First-principles data

[HISS] (11-20)-oriented Cu2SrSe2 surface in P-3m1, #164, 8.2 Å film (remark: doubtful: it includes the strain energy of another functional's geometry): specific surface energy = 0.4 J/m2
[DFT-LDA] Hf3ZrC2N2 in C2/m, (010) surface, 8.1 Å film (remark: doubtful: it includes the strain energy of another functional's geometry): specific surface energy = 3.7 J/m2
[r2SCAN+D3(BJ)-ATM] RbHgF2Br in P21/m, (010) surface, 7.3 Å film: specific surface energy = 0.2 J/m2
[PET-OMat-S (machine-learned potential)] (110)-oriented CrMo4 surface in I4/m, #87, 9.7 Å film: specific surface energy = 3.0 J/m2
[PET-OMat-S (machine-learned potential)] Sr5Mg in P-62m, (10-10) surface, 12.1 Å film: specific surface energy = 0.3 J/m2
[HSE06 hybrid DFT] (11-20)-oriented Au3Pt surface in P-6m2, #187, 4.2 Å film (remark: doubtful: it includes the strain energy of another functional's geometry): specific surface energy = 1.3 J/m2
[DFT (PBEsol)] MgZr5Zn4 in P4/mmm, (101) surface, 6.5 Å film: specific surface energy = 1.8 J/m2
[r2SCAN meta-GGA] (10-11)-oriented Ag6Pd7 surface in R-3m, #166, 8.8 Å film: specific surface energy = 1.2 J/m2
[WC] Mg2NF in I41/amd, (001) surface, 7.5 Å film (remark: doubtful: it includes the strain energy of another functional's geometry): specific surface energy = 0.9 J/m2
[r2SCAN meta-GGA] (001)-oriented AgHf surface in P4/nmm, #129, 19.6 Å film: specific surface energy = 2.9 J/m2
[DFT (PBEsol)] (110)-oriented AuScBaTe3 surface in Cmcm, #63, 4.2 Å film (remark: doubtful: the cells may differ in a second way, such as a distortion that only some of them made, so their differences needn't come from the stated change): specific surface energy = 0.5 J/m2
[BEEF-vdW] LiZrPtGa in F-43m, (110) surface, 6.7 Å film (remark: doubtful: it includes the strain energy of another functional's geometry): specific surface energy = 1.6 J/m2
[SevenNet-l3i5 (machine-learned potential)] (10-10)-oriented CuPt3Y2 surface in P63/mmc, #194, 9.4 Å film: specific surface energy = 1.1 J/m2
[vdW-DF2] (100)-oriented Zn3LaSi surface in I4mm, #107, 4.2 Å film (remark: doubtful: it includes the strain energy of another functional's geometry): specific surface energy = 1.1 J/m2
[HSE06 hybrid DFT] (010)-oriented HgBa2O2Br2 surface in C2/m, #12, 4.2 Å film: specific surface energy = 0.3 J/m2
[HSE06 hybrid DFT] Ti2V2W3 in R-3m, (10-11) surface, 11.2 Å film (remark: doubtful: it includes the strain energy of another functional's geometry): specific surface energy = 2.1 J/m2
[MACE-MPA-0 (machine-learned potential)] (100)-oriented TiSiC2 surface in P-4m2, #115, 7.9 Å film: specific surface energy = 1.8 J/m2
[DFT (PBEsol)] BaY2NiO5 in Immm, (100) surface, 7.5 Å film (remark: not the ground state): specific surface energy = 1.2 J/m2
[r2SCAN+D3(BJ)-ATM] (001)-oriented orthorhombic YLaO3 surface, 8.8 Å film: specific surface energy = 1.4 J/m2
[DFT (PBEsol)] Hf3CoGe2 in Pnma, (001) surface, 10.3 Å film: specific surface energy = 2.0 J/m2
[DFT (PBEsol)] Cs2AgCuBr6 in I4/mmm, (100) surface, 7.4 Å film: specific surface energy = 0.2 J/m2
[r2SCAN meta-GGA] (100)-oriented Au2Ba surface in I41/amd, #141, 8.9 Å film: specific surface energy = 0.7 J/m2
[PET-MAD-S 1.6 (machine-learned potential)] (110)-oriented Cu7Ag3 surface in P4/mmm, #123, 8.0 Å film: specific surface energy = 1.4 J/m2
[HSE12s] (001)-oriented YLa4Se5 surface in I4/m, #87, 6.0 Å film (remark: doubtful: it includes the strain energy of another functional's geometry): specific surface energy = 0.4 J/m2
[DFT (PBEsol)] GaAlP2 in R-3m, (11-20) surface, 3.8 Å film: specific surface energy = 0.8 J/m2
[r2SCAN meta-GGA] HfPdZn2 in F-43m, (110) surface, 4.4 Å film: specific surface energy = 1.5 J/m2
[DFT (PBEsol)] (100)-oriented Pt2TiMgSr surface in I-4m2, #119, 6.4 Å film: specific surface energy = 1.2 J/m2
[r2SCAN meta-GGA] (100)-oriented ZnTiMg surface in P4/nmm, #129, 7.9 Å film: specific surface energy = 1.4 J/m2
[r2SCAN+D4] BaCaAs2 in P-6m2, (11-20) surface, 9.4 Å film: specific surface energy = 0.9 J/m2
[r2SCAN+rVV10] CoCrP2 in Pmc21, (110) surface, 8.2 Å film: specific surface energy = 1.7 J/m2
[DFT (PBEsol)] Sc3Hf2ZrN6 in C2/m, (010) surface, 4.8 Å film: specific surface energy = 3.3 J/m2
[r2SCAN+D3(BJ)-ATM] (11-20)-oriented Ti4SiC2S surface in P-6m2, #187, 7.7 Å film: specific surface energy = 2.6 J/m2